Computed values

PdBi in P63/mmc, no. 194, (11-20)-oriented surface, d_slab = 6.4 Å | PET-MAD-S 1.6 (machine-learned potential) | surface energy γ: 0.80 J/m²
GaSb, (110)-oriented surface, d_slab = 13.2 Å | PBE+D3(BJ) (remark: doubtful: it includes the strain energy of another functional's geometry) | surface energy γ: 0.66 J/m²
WLi4O4 in I4/m, no. 87, (101)-oriented surface, d_slab = 5.8 Å | DFT-PBEsol | surface energy γ: 0.54 J/m²
B2 AlRu, (110)-oriented surface, d_slab = 10.5 Å | PET-OMat-S (machine-learned potential) | surface energy γ: 2.11 J/m²
TaSiC2 in R3m, (11-20) surface, 4.8 Å film | DFT (r2SCAN) (remark: doubtful: it includes the strain energy of another functional's geometry) | surface energy γ: 2.06 J/m²
Ga4AlSb5 in R3m, (11-20) surface, 4.3 Å film | DFT-PBEsol | surface energy γ: 0.48 J/m²
WTa in C2/m, no. 12, (100)-oriented surface, d_slab = 6.4 Å | MACE-MPA-0 (machine-learned potential) | surface energy γ: 3.42 J/m²
Pt4InSb in C2/m, (010) surface, 4.0 Å film | DFT-PBEsol | surface energy γ: 1.56 J/m²
FeB-type TiSi in Pnma, no. 62, (010)-oriented surface, d_slab = 7.3 Å | DFT (r2SCAN) | surface energy γ: 2.01 J/m²
TiGe2O6 in C2, (001) surface, 11.7 Å film | DFT-PBE | surface energy γ: 0.39 J/m²
Co3Fe in Pm-3m, (111) surface, 6.0 Å film | DFT-PBEsol | surface energy γ: 2.51 J/m²
PtRu3 in Pm-3m, no. 221, (111)-oriented surface, d_slab = 4.4 Å | PET-OMAD-S (machine-learned potential) | surface energy γ: 2.12 J/m²
orthorhombic MgGeN2 in Pna21, (100) surface, 13.7 Å film | PET-OMat-S (machine-learned potential) | surface energy γ: 1.60 J/m²
monoclinic Ga2Se3, (010)-oriented surface, d_slab = 17.5 Å | DFT (LDA) (remark: doubtful: it includes the strain energy of another functional's geometry) | surface energy γ: 0.51 J/m²
Nb2AsP in Pc, no. 7, (010)-oriented surface, d_slab = 14.3 Å | DFT-PBEsol | surface energy γ: 2.21 J/m²
chalcopyrite MgSiN2, (110)-oriented surface, d_slab = 8.2 Å | TPSS (remark: doubtful: it includes the strain energy of another functional's geometry) | surface energy γ: 2.10 J/m²
GaInPSb in R3m, no. 160, (11-20)-oriented surface, d_slab = 6.4 Å | PET-OMAD-S (machine-learned potential) | surface energy γ: 0.41 J/m²
Rh4Ru3 in C2/m, no. 12, (100)-oriented surface, d_slab = 4.5 Å | DFT (LDA) (remark: doubtful: it includes the strain energy of another functional's geometry) | surface energy γ: 3.30 J/m²
AlInN2 in P3m1, no. 156, (11-20)-oriented surface, d_slab = 5.0 Å | DFT-PBE | surface energy γ: 1.48 J/m²
TiSiGe in C2/m, no. 12, (100)-oriented surface, d_slab = 6.9 Å | DFT-PBEsol | surface energy γ: 1.61 J/m²
cadmoselite (CdSe), (10-10)-oriented surface, d_slab = 15.2 Å | DFT-PBE | surface energy γ: 0.24 J/m²
Al4Cu5Ir in C2/m, no. 12, (010)-oriented surface, d_slab = 8.0 Å | DFT-PBEsol | surface energy γ: 1.57 J/m²
CoTiSi in P-62m, no. 189, (10-10)-oriented surface, d_slab = 20.9 Å | DFT-PBE | surface energy γ: 2.80 J/m²
GeSiO4 in P21/c, no. 14, (001)-oriented surface, d_slab = 7.0 Å | MACE-MPA-0 (machine-learned potential) | surface energy γ: 1.52 J/m²